Calculated properties

We ran DFT-PBEsol on the (101) surface of BaCu2As2 (space group I4/mmm) (11.8 Å film) and found that its γ_surf is 0.70 J/m².
We ran DFT-PBE on the (010) surface of MgZnO2 (space group C2/m) (4.6 Å film) and found that its γ_surf is 1.83 J/m².
When a rhombohedral ordered Sn0.5Ge0.5S0.5Te0.5(11-20) slab (space group R3m) (slab thickness = 6.2 Å) is calculated with DFT-PBEsol, the γ_surf is 0.42 J/m².
We ran revPBE on a rhombohedral ordered PbS0.5Se0.5(11-20) slab (space group R-3m) (slab thickness = 4.3 Å) (remark: doubtful: it includes the strain energy of another functional's geometry) and found that its γ_surf is 0.09 J/m².